Crystal & Symmetry & System & Method & Remark & Result & lab value \\
\hline
rhombohedral CaIn$_{2}$O$_{6}$Ti & #146 & Ca$_{i}^{×}$, 40-atom cell & r²SCAN+D3(BJ) & - & net spin moment of the cell 1.926 μB; largest spin moment on one atom 0.670 μB & - \\
monoclinic Ni$_{3}$O$_{6}$Tl (100) surface & #12 & 9.4 Å film & r2SCAN & - & ionization potential 6.59 eV & - \\
lithium niobate-type MgO$_{3}$Ti & - & Fe$_{Mg}$, 1 in 8 & PBEsol & - & net spin moment of the cell 4 μB; largest spin moment on one atom 3.482 μB & - \\
orthorhombic Pb$_{4}$S$_{3}$Se & #59 & - & HSE06 & - & volume 27.3 Å³ per atom & - \\
rhombohedral F$_{2}$NiPd & #166 & - & PBEsol & - & net magnetic moment 0.40 μB per atom & - \\
orthorhombic I$_{5}$Na$_{4}$Tl (001) surface & #71 & 11.5 Å film & HSE06 & - & calculated band gap 3.66 eV & - \\
monoclinic KNa$_{2}$O$_{3}$PS & #8 & S$_{P}^{×}$, 32-atom cell & MS-B86bl & - & net spin moment of the cell 1 μB; largest spin moment on one atom 0.351 μB & - \\
B1 AlN & - & As$_{N}$, 1 in 27 & GW (G0W0@HSE06) & - & calculated widest gap near the Fermi level 5.009 eV; calculated gap between filled and empty levels 5.009 eV & undoped AlN (2H, P63mc): band gap 6.2 eV (direct) \\
orthorhombic CaCu$_{2}$Mg$_{5}$ & #71 & - & OFR2 & doubtful: it includes the strain energy of another functional's geometry & formation energy -0.05 eV per atom & - \\
Hf2ZrAl & P4/mmm & neutral Hf-on-Zr antisite, 32-atom cell & r2SCAN & - & density of states within about 0.4 eV of the Fermi level 0.770 states/eV per atom & - \\
Fe4Pt3Pd2 & C2/m & (001) surface, 15.3 Å film & vdW-DF-C09 & doubtful: it includes the strain energy of another functional's geometry & surface energy 2.77 J/m² & - \\
monoclinic CaGe$_{2}$MnO$_{7}$ & #5 & V$_{O}^{×}$ (site 2 of 4), 33-atom cell, from the pure elements & r2SCAN & - & formation energy 3.32 eV & - \\
cubic BaZn & #221 & - & PET-OMat-S (machine-learned potential) & - & formation energy -0.18 eV per atom & - \\
triclinic Li$_{6}$P$_{2}$Se$_{5}$Te$_{3}$ & #1 & - & PBEsol & - & bulk modulus 22 GPa & - \\
tetragonal Al$_{3}$SiSr & #107 & V$_{Sr}^{×}$, 45-atom cell & HSEsol & - & density of states within about 0.4 eV of the Fermi level 0.284 states/eV per atom & - \\
tetragonal AlFe$_{2}$ (101) surface & #139 & 13.6 Å film & N12 & - & work function 3.75 eV & - \\